Within r²SCAN+SOC, orthorhombic AlTi2Si2 (space group Immm) is found to have a volume of 14.9 Å^3/atom.

monoclinic CH7N7O4 (space group Pc) was studied in r²SCAN (remark: doubtful), where its electron effective mass m* equals 6.61 m_0.

Within PBEsol+SOC, rhombohedral AlCoLa2O6 (space group R-3) is found to have an electron effective mass m* of 1.41 m_0.

Within r²SCAN+SOC, tetragonal FeW4 (space group I4/m) is found to have a total magnetic moment per atom of 0.48 μB per atom.